Calculated properties

KCoCl3 (10-10) (P6_3/mmc), 17.7-Å-thick slab
functional: HSE06
remark: doubtful: the reference from which the result counts may be unsound
γ_surf: 0.01 J/m2

LaIr2Ga2 (100) (P4/nmm), 8.5-Å-thick slab
functional: r2SCAN+rVV10
remark: doubtful: it includes the strain energy of another functional's geometry
γ_surf: 1.70 J/m2

MgZn2N2 (10-11) (P-3m1), 10.2-Å-thick slab
functional: HSE06
γ_surf: 1.01 J/m2

Ta3Ag2 (110) (I4/mmm), 9.5-Å-thick slab
functional: r2SCAN+SOC
remark: doubtful: it includes the strain energy of another functional's geometry
γ_surf: 1.99 J/m2

ZrTi3N2 (010) (Amm2), 13.9-Å-thick slab
functional: MACE-MPA-0 (machine-learned potential)
γ_surf: 1.98 J/m2

Y3AlN (110) (Cmcm), 10.2-Å-thick slab
functional: PET-MAD-S 1.6 (machine-learned potential)
γ_surf: 1.13 J/m2

Ba2Ag2CoO2Se2 (100) (I4/mmm), 8.1-Å-thick slab
functional: PBEsol
γ_surf: 0.75 J/m2

Mg5AgIn4 (P4/mmm), (110) surface, 9.2 Å film
functional: HSE06
remark: doubtful: it includes the strain energy of another functional's geometry
γ_surf: 0.65 J/m2

YAgSn (10-10) (P6_3mc), 16.2-Å-thick slab
functional: r2SCAN-L
remark: doubtful: it includes the strain energy of another functional's geometry
γ_surf: 1.24 J/m2

pyrite-type GeN2 (001), 7.0-Å-thick slab
functional: revTPSS
remark: doubtful: it includes the strain energy of another functional's geometry
γ_surf: 1.78 J/m2

Mn3Fe4 (11-20) (R3m), 6.1-Å-thick slab
functional: r2SCAN
remark: not the ground state
γ_surf: 1.89 J/m2

PtNi2 (Cmcm), (010) surface, 11.0 Å film
functional: MEAM (force field)
γ_surf: 2.32 J/m2

PbSnO3 (11-20) (R-3), 10.9-Å-thick slab
functional: r2SCAN+rVV10
γ_surf: 0.94 J/m2

Ni4GeSi (100) (Pmn2_1), 5.6-Å-thick slab
functional: MACE-MPA-0 (machine-learned potential)
γ_surf: 1.87 J/m2

Zr2V3Ir (10-10) (P6_3/mmc), 8.9-Å-thick slab
functional: r2SCAN
γ_surf: 2.45 J/m2

LaLuO3 (10-11) (R-3), 9.6-Å-thick slab
functional: PBEsol
γ_surf: 1.26 J/m2

V11Mo (001) (Immm), 12.6-Å-thick slab
functional: LDA
remark: doubtful: it includes the strain energy of another functional's geometry
γ_surf: 2.90 J/m2

ZrCo2Al (110) (Fm-3m), 8.5-Å-thick slab
functional: LDA
remark: doubtful: it includes the strain energy of another functional's geometry
γ_surf: 2.22 J/m2

BaAgSbSe3 (010) (P2_1/m), 4.2-Å-thick slab
functional: r2SCAN
γ_surf: 0.35 J/m2

Pt4Cu3 (100) (I4/mmm), 5.4-Å-thick slab
functional: r2SCAN
γ_surf: 1.81 J/m2

AuCuSn3 (P-1), (100) surface, 7.7 Å film
functional: HSE06
remark: doubtful: it includes the strain energy of another functional's geometry
γ_surf: 0.49 J/m2

Fe2Al (001) (I4_1/amd), 5.6-Å-thick slab
functional: MEAM (force field)
γ_surf: 1.85 J/m2

Hf2Zr3Rh3 (Immm), (010) surface, 11.7 Å film
functional: r2SCAN
γ_surf: 1.46 J/m2

YPd5Al2 (100) (I4/mmm), 6.1-Å-thick slab
functional: MACE-MPA-0 (machine-learned potential)
γ_surf: 1.36 J/m2